Simulation summary

Crystal  Functional  Remark  Result
In2Se3-oct on GeS  HSE06 with r2SCAN's spin-orbit shift  unreliable, as it has next to no gap  computed energy gap of GeS 2.38 eV; computed energy gap of In2Se3-oct 1.50 eV
vertical CdBr2/BiBrTe heterostructure of monolayers  HSE06 with r2SCAN's spin-orbit shift  -  computed energy gap of BiBrTe 1.41 eV; computed energy gap of CdBr2 4.38 eV
vertical PtTeS/ZrSeS heterostructure of monolayers  HSE06 with r2SCAN's spin-orbit shift  -  computed energy gap of ZrSeS 1.38 eV; computed energy gap of PtTeS 1.23 eV
vertical HfSeS/MoxW1−xTe2 (x = 0.25) heterostructure of monolayers  HSE06 with r2SCAN's spin-orbit shift  unreliable, as it has next to no gap  computed energy gap of Mo0.25W0.75Te2 1.22 eV; computed energy gap of HfSeS 1.41 eV
vertical MoSe2/WSSe heterostructure of monolayers  HSE06 with r2SCAN's spin-orbit shift  -  computed energy gap of WSSe 1.90 eV; computed energy gap of MoSe2 1.79 eV
vertical GeI2/BiTeI heterostructure of monolayers  HSE06 with r2SCAN's spin-orbit shift  -  computed energy gap of BiTeI 1.17 eV; computed energy gap of GeI2 2.66 eV
PbO on SbI3  HSE06 with r2SCAN's spin-orbit shift  -  computed energy gap of SbI3 2.42 eV; computed energy gap of PbO 3.56 eV
vertical PbO/MoTe2 heterostructure of monolayers  HSE06 with r2SCAN's spin-orbit shift  -  computed energy gap of MoTe2 1.37 eV; computed energy gap of PbO 3.56 eV
vertical InOBr/WS2 heterostructure of monolayers  HSE06 with r2SCAN's spin-orbit shift  -  computed energy gap of WS2 2.04 eV; computed energy gap of InOBr 3.65 eV
vertical LaOBr/HfNBr heterostructure of monolayers  HSE06 with r2SCAN's spin-orbit shift  -  computed energy gap of HfNBr 2.97 eV; computed energy gap of LaOBr 5.54 eV
PtS2 on SnS2  HSE06 with r2SCAN's spin-orbit shift  -  computed energy gap of SnS2 2.46 eV; computed energy gap of PtS2 2.62 eV
vertical SnO/PtTeS heterostructure of monolayers  HSE06 with r2SCAN's spin-orbit shift  -  computed energy gap of PtTeS 1.23 eV; computed energy gap of SnO 3.96 eV